DFT results

Calculations on the tetragonal V5Ga3(100) surface (I-4m2) (thickness t = 7.3 Å) with PBEsol yield a D(E) averaged from about 0.2 eV below to about 0.2 eV above E_F of 0.953 states/eV per atom.

With PBEsol+SOC, we obtain for substitutional Co on the Sn site (CoSn) in rhombohedral SnSb2Te4 (R-3m) (1 out of 4) (remark: doubtful: the moment doesn't fit the electron count, so bands are partly filled on this k-mesh) a total magnetic moment per cell of 2.598 μ_B, a highest spin magnetic moment among all atomic sites of 1.796 μ_B and a largest orbital moment magnitude on any atom of 0.368 μ_B.